CrHf2N in P6_3/mmc was studied in MACE-MPA-0 (machine-learned potential) (remark: not the ground state), where its stiffness matrix element C44 equals 34.90 GPa, its Poisson's ratio νH in the Hill approximation equals 0.309, its polycrystalline longitudinal sound velocity equals 4.179 km s⁻¹, its transverse wave speed cT in a polycrystalline solid equals 2.196 km s⁻¹ and its Debye temperature (elastic) equals 295.8 K. ZnPdPtSr in R3m was studied in MACE-MPA-0 (machine-learned potential), where its stiffness matrix element C44 equals 17.47 GPa, its Poisson's ratio νH in the Hill approximation equals 0.293, its polycrystalline longitudinal sound velocity equals 3.360 km s⁻¹, its transverse wave speed cT in a polycrystalline solid equals 1.817 km s⁻¹ and its Debye temperature (elastic) equals 214.0 K. AlHfZn4 in P6/mmm was studied in PET-OMAD-S (machine-learned potential), where its stiffness matrix element C44 equals 5.65 GPa and its Poisson's ratio νH in the Hill approximation equals 0.392. Within MACE-MPA-0 (machine-learned potential), LaCuIn in P63/mmc is found to have a stiffness matrix element C44 of 30.00 GPa, a Poisson's ratio νH in the Hill approximation of 0.271, a polycrystalline longitudinal sound velocity of 3.449 km s⁻¹, a transverse wave speed cT in a polycrystalline solid of 1.934 km s⁻¹ and a Debye temperature (elastic) of 220.5 K. Within EAM (force field), Cu7Ag in P4/mmm is found to have a stiffness matrix element C44 of 57.74 GPa, a Poisson's ratio νH in the Hill approximation of 0.377, a polycrystalline longitudinal sound velocity of 4.145 km s⁻¹, a transverse wave speed cT in a polycrystalline solid of 1.843 km s⁻¹ and a Debye temperature (elastic) of 265.3 K. Within MACE-MPA-0 (machine-learned potential), TiAg2ZnS4 in I-4 is found to have a stiffness matrix element C44 of 23.89 GPa, a Poisson's ratio νH in the Hill approximation of 0.356, a polycrystalline longitudinal sound velocity of 4.225 km s⁻¹, a transverse wave speed cT in a polycrystalline solid of 1.996 km s⁻¹ and a Debye temperature (elastic) of 236.3 K. SrMg4 in I4/m was studied in SevenNet-l3i5 (machine-learned potential), where its stiffness matrix element C44 equals 10.27 GPa, its Poisson's ratio νH in the Hill approximation equals 0.320, its polycrystalline longitudinal sound velocity equals 4.258 km s⁻¹, its transverse wave speed cT in a polycrystalline solid equals 2.189 km s⁻¹ and its Debye temperature (elastic) equals 239.6 K. Within LDA, L12 TiNi3 in Pm-3m is found to have a stiffness matrix element C44 of 139.2 GPa, a Poisson's ratio νH in the Hill approximation of 0.292, a polycrystalline longitudinal sound velocity of 6.746 km s⁻¹, a transverse wave speed cT in a polycrystalline solid of 3.656 km s⁻¹ and a Debye temperature (elastic) of 547.7 K.